Calculated properties

According to B3LYP-D4/C-PCM, the second transition state in the aqueous cleavage of the Si-O bond of Si(OH)3-OSiH3 (a cluster model of SiO2) by acid hydrolysis with H3O⁺ (2 further explicit waters, etchant at 1 mol/L, associative path; at this point: Si-O breaks and H transfer) has a d(Si–O) for the bond to the leaving group of 2.079 Å and an imaginary-mode frequency ν_i (magnitude) of 449 1/cm.

According to rev-vdW-DF2, the reaction cyclo[C(CH2CH3)(O)CHCHCHCH]* → (EtCp)* + O* on Ni(111) has a transition-state C–O bond length for the bond being broken of 1.90 Å, a ν_imag of the transition state (magnitude, slab frozen) of 348 1/cm, a total net Bader charge of the adsorbed species in the TS geometry of -0.89 e and a zero-point vibrational energy correction to the forward reaction barrier of -0.05 eV.

At the r2SCAN level, an O atom (bonded to 2 Ga and 1 Zn; 2.50 Å from the defect) at an O vacancy holding one H (charge -1; as H on metal; the missing O was bonded to 1 In, 2 Ga and 1 Zn; nearest metals Zn at 1.6 Å, In at 2.0 Å, Ga at 2.3 Å, In at 3.2 Å and Ga at 3.4 Å) in InGaZnO4 in a low-density amorphous state at 5.24 g/cm³ (remark: such values missed their lab check; a learned potential made the glass; it may ionize in a larger cell; metals trap two of the electrons, and in HSE06 such forms are almost never as stable as charge +1) shows a nuclear quadrupole coupling constant C_Q of ¹⁷O of 5.97 MHz and an asymmetry η_Q of the quadrupole coupling tensor of 0.69.

According to LDA, polar orthorhombic (Pca21) Hf0.5Zr0.5O2 with Ge on 9.38% of the cation sites (σ = 0, single SQS configuration, Zr15Hf14Ge3O64) has a ⟨ε^S⟩, static relative permittivity of 25.0, a static dielectric tensor component ε_11 at fixed strain, with 1 along the long axis a of 19.6, a low-frequency dielectric constant along [010], clamped cell of 27.2 and a static dielectric constant parallel to the polarization axis c at constant strain of 28.3.

According to transition-state theory on ωB97M-V//r²SCAN+rVV10, tricarbonyl(trimethylenemethane)ruthenium adsorbed on a full inhibitor layer of ethanol (bound by EtOH + OH* → C2H5O* + H2O; 4.1 per nm²), less one molecule per cell, on a-TiO2 with an OH site density of 4.1 sites/nm² (1.46 nm² supercell, gas pressure 10 Pa) (remark: not checked against measurements; one patch of a glass that a learned potential made; with estimated vibrations) has a log10 of the equilibrium fractional coverage by the intact molecule at 250 °C, ignoring reactions of -7.7.

At the BEEF-vdW on rev-vdW-DF2 geometries level, an ordered monolayer of the alkene C8H8 (Si-H* + R-CH=CH2 → Si-CH2CH2R*, R = phenyl) on Si(100)-(2×1):H with one H per dimer Si (packing density 3.38 molecules/nm², 2 per supercell) (remark: not checked against measurements) shows a reaction energy per molecule relative to the uncoated surface and gas-phase molecules (negative = favorable) of -1.42 eV.

According to scalar-relativistic r²SCAN, an isolated pair of neutral Cd and In atoms (lowest electronic state found, the interaction energy over the bare nuclei's repulsion) (remark: not checked against measurements) has a Coulomb screening function at an internuclear distance of 1.4 Å of 0.00203, a Coulomb screening function at an internuclear distance of 1.5 Å of 0.00143, a Coulomb screening function at an internuclear distance of 1.6 Å of 0.00101, a Coulomb screening function at an internuclear distance of 1.8 Å of 0.000487, a Coulomb screening function at an internuclear distance of 2 Å of 0.000224 and a Coulomb screening function at an internuclear distance of 2.2 Å of 8.79e-05.

According to r²SCAN+rVV10, w-GaN ((0001) film, ε_xx = ε_yy = 0%) (remark: not checked against measurements) has an a of 3.177 Å and a lattice parameter c of 5.174 Å.

At the rev-vdW-DF2 level, the reaction Ir(MeCp)(chd)* → Ir(chd)* + (MeCp)* on Ir(111) precovered with 3.7 NH per nm² (1.61 nm² cell, chd: 1,3-cyclohexadiene) (remark: the search may have missed a lower arrangement of the layer; DFT didn't follow the whole path) shows a transition-state Ir–C bond length for the bond being broken of 2.16 Å, a ν_imag of the transition state (magnitude, slab frozen) of 209 1/cm, a total net Bader charge of the adsorbed species in the TS geometry of 0.18 e and a zero-point vibrational energy correction to the forward reaction barrier of -0.11 eV.

According to PBEsol, interstitial F at the (211) TB in C11b-type MoSi2 (one impurity atom per 0.85 nm²) (remark: not checked against measurements) has a ΔW_sep per solute atom (Rice-Wang), solute at the most stable site of either fracture surface, negative for embrittlement of -3.60 eV.

According to harmonic transition-state theory on r²SCAN+rVV10//rev-vdW-DF2, the ligand-loss step Al(CH3CH(CH2)CH3)3F(ad) → Al(CH3CH(CH2)CH3)2F(ad) + CH3CH(CH2)CH3(ad) on the Al-terminated RuAl(100) slab (remark: the same calculation in rev-vdW-DF2 missed its lab check on barriers; only an estimate, as no saddle converged) has a log₁₀ of the forward rate constant k_f (s⁻¹) at 200 °C of 1.5, a log₁₀ of the forward rate constant k_f (s⁻¹) at 300 °C of 3.5, a log₁₀ of the forward rate constant k_f (s⁻¹) at 400 °C of 4.9 and a log10(k_rev/s⁻¹) at 300 °C, per site at unit coverages of 1.2.

According to transition-state theory on r²SCAN+rVV10, the reaction O-HfCl3* + H2O → O-HfCl2(OH)* + HCl (co-reactant's ligand exchange; following O-H* + HfCl4 → O-HfCl3* + HCl; the grafted Hf is bonded to one O and two OH of the surface) on hydroxylated α-Al2O3(0001), with 15.3 bridging OH per nm² (1.37 nm² cell) (remark: this method missed its lab check on barriers; the products lie above the transition state) has a log k (base 10, s⁻¹) referenced to the adsorbed state, T = 300 °C of 7.9 and a log k (base 10, s⁻¹) referenced to the adsorbed state, T = 400 °C of 8.7.

According to r²SCAN with HSE06 band edges + a polaron self-interaction correction, Cl replacing O (Cl_O) in B-Ta2O5 (4e Wyckoff site, 2 Ta neighbours, mean distance 1.91 Å) (remark: such peaks were too low in GaN; this method missed its lab check on levels) has an emission peak energy for radiative hole capture in charge state 0 of 3.72 eV.

At the RPBE//rev-vdW-DF2 level, AlH2(N(CH3)2) adsorbed on Al/Rh-terminated RhAl(110) (remark: the same calculation in rev-vdW-DF2 missed its lab check on binding energies) shows a harmonic free energy of adsorption at 10 Pa and 200 °C of -1.33 eV, a harmonic free energy of adsorption at 10 Pa and 300 °C of -1.09 eV and a harmonic free energy of adsorption at 10 Pa and 400 °C of -0.86 eV.

At the HSE06 on r²SCAN geometries level, an O atom (of a hydroxyl; neighbours Zn at 1.95 Å (which has 4 O), Zn at 2.00 Å (4 O), Zn at 2.33 Å (5 O); H at 0.976 Å; 0.98 Å from the defect) at interstitial H (charge -1; as a hydroxyl; nearest metals Zn at 2.3 Å, Zn at 2.4 Å, Ga at 2.4 Å, Zn at 2.7 Å and Zn at 2.9 Å) in amorphous In-Ga-Zn oxide (In:Ga:Zn = 1:3:6) (remark: such values missed their lab check; a learned potential made the glass; metals trap two of the electrons, and in HSE06 such forms are almost never as stable as charge +1) shows a nuclear quadrupole coupling constant C_Q of ¹⁷O of -5.39 MHz and an asymmetry η_Q of the quadrupole coupling tensor of 0.22.

According to HSE06 on r²SCAN+rVV10 geometries, iron-doped HfO2 in the polar Pca2_1 phase, Fe on 6.25% of cation sites with compensating V_O on 1.56% of O sites (fully relaxed, one Hf30Fe2O63 SQS, uniform shift-across (SA) switching path through Pbcm, O passing through the cation planes) (remark: not checked against measurements) has a ferroelectric switching barrier of 178.5 meV per formula unit.

According to harmonic transition-state theory on optB88-vdW//rev-vdW-DF2, Al(CH3)3Cl* dissociation to Al(CH3)3* + Cl* at the (111) surface of copper (remark: the same calculation in rev-vdW-DF2 missed its lab check on barriers; only an estimate, as no saddle converged) has a log₁₀ of the forward rate constant k_f (s⁻¹) at 200 °C of 10.8, a log₁₀ of the forward rate constant k_f (s⁻¹) at 300 °C of 11.1, a log₁₀ of the forward rate constant k_f (s⁻¹) at 400 °C of 11.4 and a log10(k_rev/s⁻¹) at 300 °C, per site at unit coverages of 10.3.

At the r²SCAN+rVV10 level, the reaction Hf(NMe2)4 → Hf(NMe2)3* + NMe2* (Hf(NMe2)4 = tetrakis(dimethylamido)hafnium) on bare TiSi2(001) in the C54 phase (surface cell area 1.57 nm²) (remark: not checked against measurements; the slab has a lower form) shows a reaction energy to the adsorbed products relative to the separated reactants (annealed surface) of -3.54 eV.

At the transition-state theory on optB88-vdW//r²SCAN+rVV10 level, the reaction Hf(NEtMe)4 → Hf(NEtMe)3* + NEtMe* (Hf(NEtMe)4 = tetrakis(ethylmethylamido)hafnium) at a full inhibitor layer of butylphosphonic acid (bound by BuPO3H2 → PC4H10O3* + ½ H2; 5.7 per nm²) on bare Ru(0001) slab (1.57 nm² supercell, gas pressure 10 Pa) (remark: not checked against measurements; a surface atom is drawn up, over an unknown barrier; from a constrained structure, not a true saddle; the reference layer relaxed to a lower form; the top may be a constrained point on the way into the layer; with estimated vibrations) shows a log10 of the first-order rate constant for reaction of the adsorbed species, in s⁻¹, at 250 °C of -55.7.

According to rev-vdW-DF2, B2 ScZn (remark: not checked against measurements) has a Δ_fG at T = 200 °C within the harmonic approximation of -0.389 eV per atom, a Δ_fG at T = 300 °C within the harmonic approximation of -0.386 eV per atom and a Δ_fG at T = 400 °C within the harmonic approximation of -0.383 eV per atom.

At the PBEsol on r²SCAN geometries level, Ru migration by the vacancy mechanism in MoP (P-6m2) (on Mo's site, paired with a vacancy of Mo) (remark: not checked against measurements; a structure wasn't relaxed in its final electronic state; a saddle isn't fully relaxed; activation energies built on it missed their lab check) shows a barrier to migration parallel to the (001) plane of 4.09 eV, an upper bound on the barrier to 3D long-range migration, E_m of 5.77 eV and a highest saddle-point energy for solute jumps, relative to the most stable solute–vacancy pair of 2.65 eV.

According to RPBE, diffusion of N along the coincidence interface between Rh(111) and Ti-terminated TiN(111) (coincidence-site match of 16:13 surface cells, θ = 13.9°, TiN strain -0.4%, -0.4%) (remark: the same calculation in r2SCAN missed its lab check; an idealized interface) has a solute segregation energy from the preferred site in bulk rhodium (negative for binding) of -1.87 eV.

At the harmonic transition-state theory on optB88-vdW//rev-vdW-DF2 level, the reaction step Ta(NH3)Cl(ad) → Ta(HCl)(NH2)(ad) over ε-TaN(10-11) with nitrogen termination (remark: the same calculation in rev-vdW-DF2 missed its lab check on barriers; only an estimate, as no saddle converged) shows a log₁₀ of the forward rate constant k_f (s⁻¹) at 200 °C of -3.3, a log₁₀ of the forward rate constant k_f (s⁻¹) at 300 °C of -0.5, a log₁₀ of the forward rate constant k_f (s⁻¹) at 400 °C of 1.4 and a log10 k_b(300 °C) in s⁻¹, backward reaction of 12.3.

According to PBE0-D3(BJ) on r²SCAN+rVV10 geometries, the reaction Si-Si + HF → Si-F + H-Si of one molecule with one Si-Si bond in silicon-rich hydrogenated amorphous silicon nitride (SiN:H) with 13% H (modelled as Si52N56H16) (at one 2.6 Å bond picked for a low transition state, with the attacked Si bonded to 2 N and 2 Si, and the leaving Si to 1 N and 3 Si at angles of 109°, 112° and 126° to the bond) (remark: the same calculation in r2SCAN+rVV10 missed its lab check on reaction energies; the glass is a bond-switching model) has a reaction energy relative to the gas-phase molecule and the pristine glass (negative = exothermic) of -1.59 eV.

According to r²SCAN + dilute-defect thermodynamics with r²SCAN vibrations, Al vacancy in Mo3Al (Pm-3n) (remark: this method missed its lab check on diffusion in compounds) has a log10 c_eq (per lattice site) at 400 °C, stoichiometric composition of -22.8, a base-10 logarithm of the equilibrium number of defects per lattice site at 400 °C in off-stoichiometric material with 0.2 at.% excess aluminum of -27.8 and a base-10 logarithm of the equilibrium number of defects per lattice site at 400 °C in off-stoichiometric material with 0.2 at.% excess molybdenum of -17.8.

At the transition-state theory on HSE06-D3(BJ)//r²SCAN+rVV10 level, the reaction triazole → C2H2N3* + H* (by N-H scission, opening one of the surface's Si-O bonds; triazole = 1,2,4-triazole) on methylated amorphous SiO2 as a model for SiOCH, with 2.8 Si–CH3 nm⁻² and 1.4 OH nm⁻² (1.45 nm² supercell, gas pressure 10 Pa) (remark: r2SCAN+rVV10 missed its lab check on sticking probabilities; one patch of a glass that a learned potential made; the product can fall back, so it assumes a further step that takes 1 s; the slab may have a lower form; with estimated vibrations) shows a log10 of the net turnover frequency in s⁻¹ at 150 °C, neglecting competing reactions of -19.8, a log10 of the net turnover frequency in s⁻¹ at 250 °C, neglecting competing reactions of -18.8, a log10 of the net turnover frequency in s⁻¹ at 350 °C, neglecting competing reactions of -18.0 and a log10 of the net turnover frequency in s⁻¹ at 450 °C, neglecting competing reactions of -17.5.

At the LDA level, AlN (wurtzite), In content 33.3% of cation sites ((0001) film, ε_xx = ε_yy = +3%, single SQS cell (Al32In16N48), single ferroelectric domain) (remark: not checked against measurements) shows an elastic stiffness constant C11 of 282 GPa, an elastic stiffness constant C12 of 96 GPa, an elastic stiffness constant C13 of 101 GPa, an elastic stiffness constant C33 of 262 GPa and an elastic stiffness constant C44 of 92 GPa.

According to RPBE ΔSCF on r²SCAN+rVV10 geometries, an N atom (bonded to 2 C and Zr, and to Mo of the surface) of intact adsorbed Zr(NMe2)4 on p(2×1)-O/Mo(110) (0.5 ML, threefold hollow) (adsorbate coverage of 0.89 per nm²) (remark: not checked against measurements; partly dissociated, with a bond stretched by over 18%) has a N 1s XPS chemical shift vs. N bonded to 2 C and Zr in gas-phase Zr[N(CH3)2]4 (adsorbate-free surface work function added) of 0.31 eV.

At the DD-PBE0 on HSE06 geometries level, Ti replacing Hf (Ti_Hf) in baddeleyite-type HfO2 (charge +1, spin 1/2, about C1 symmetry, nucleus: O with 3 Hf at 2.03 to 2.18 Å, 2.76 Å from the atom with the most spin) shows an isotropic hyperfine parameter a for ¹⁷O of -6.91 MHz, an A_dip(¹⁷O) (A∥ = A_iso + 2A_dip) of -7.29 MHz and a net spin within the atom's Voronoi cell of 0.041 electrons.

At the r²SCAN+rVV10//rev-vdW-DF2 level, C2H6(ads) → 2 CH3(ads) on Rh(211) (remark: not checked against measurements; the slab's lower magnetic state isn't used) shows a reaction energy for separately adsorbed reactants and products of -0.36 eV.

According to rev-vdW-DF2//r²SCAN+rVV10, the reaction Cl* + H* → HCl(g) (recombinative desorption) at the two atoms of one dimer (Si-Cl and Si-H) on Si(001) 2×1 surface, H-terminated away from the reaction site, with one As atom immediately beneath the site (2.36 nm² supercell) (remark: r2SCAN+rVV10 missed its lab check on barriers; its electronic state is in doubt) has an overall barrier height, largest energy difference between any state and a later, higher one, counting desorption of 2.02 eV.

According to LAK on r²SCAN geometries, an O atom (neighbours Zn at 1.91 Å (which has 4 O), Zn at 1.92 Å (3 O), Zn at 1.98 Å (4 O), Zn at 2.03 Å (4 O); 2.33 Å from the defect) with the most spin in its sphere at an O vacancy holding two H (charge +1; as two H on metals; the missing O was bonded to 1 In and 3 Zn; nearest metals In at 1.9 Å, Zn at 2.1 Å, Zn at 2.2 Å, Zn at 2.4 Å and In at 3.3 Å) in amorphous In-Zn oxide (In:Zn = 1:3) (remark: a learned potential made the glass; the structure isn't a minimum in HSE06; this form is never the stable one in HSE06) has a N_s↑ − N_s↓ in the atom's PAW sphere of 0.006 electrons and a p-electron spin moment of the atom within its PAW sphere of 0.222 electrons.